r2SCAN gives Rb₃CaNp₂O₉ (space group P-3m1) a nearest-neighbour Np–O distance of 1.97 Å, a nearest-neighbour Ca–O distance of 2.36 Å and a nearest-neighbour Rb–O distance of 3.02 Å.
r2SCAN gives LiInGa₂F₈ (space group P-3) a nearest-neighbour Ga–F distance of 1.78 Å, a nearest-neighbour Li–F distance of 1.98 Å and a nearest-neighbour In–F distance of 3.02 Å.
r²SCAN+rVV10 predicts that Cs₃Be₂Cl₈ (space group R-3m) has a nearest-neighbour Be–Cl distance of 2.01 Å and a nearest-neighbour Cs–Cl distance of 3.50 Å.
r2SCAN predicts that CaAu₆In₂ (space group C2/m) has a d_NN(Au–Au) of 2.81 Å, a nearest-neighbour Au–In distance of 2.83 Å and a nearest-neighbour Ca–Au distance of 3.02 Å.
r2SCAN gives Y₄RuAl (space group C2/c) a nearest-neighbour Y–Ru distance of 2.84 Å and a nearest-neighbour Y–Al distance of 3.14 Å.
r2SCAN predicts that MgTi₂Co₂Ir₂Al (space group P-4m2) has a nearest-neighbour Ir–Al distance of 2.59 Å, a nearest-neighbour Ti–Co distance of 2.59 Å, a nearest-neighbour Ti–Ir distance of 2.59 Å and a nearest-neighbour Mg–Co distance of 2.63 Å.
r2SCAN gives AcPd3Au2 (space group P6/mmm) a nearest-neighbour Pd–Au distance of 2.75 Å and a nearest-neighbour Ac–Au distance of 3.23 Å.
r2SCAN gives Ta2FePd (space group P4/mmm) a nearest-neighbour Ta–Fe distance of 2.62 Å and a nearest-neighbour Ta–Pd distance of 2.87 Å.
r2SCAN gives Rh₆Zn₅B (space group Immm) a nearest-neighbour Rh–B distance of 2.35 Å and a nearest-neighbour Rh–Zn distance of 2.48 Å.
r2SCAN predicts that Heusler MgPd₂In has a nearest-neighbour Mg–Pd distance of 2.78 Å and a nearest-neighbour Pd–In distance of 2.78 Å.
r²SCAN+rVV10 gives Cs3Y3PuSe8 (space group R-3m) a nearest-neighbour Pu–Se distance of 2.84 Å, a nearest-neighbour Y–Se distance of 2.87 Å and a nearest-neighbour Cs–Se distance of 3.58 Å.
r²SCAN+rVV10 predicts that GeOF₂ (space group P2₁) has a nearest-neighbour Ge–F distance of 1.70 Å and a nearest-neighbour Ge–O distance of 1.73 Å.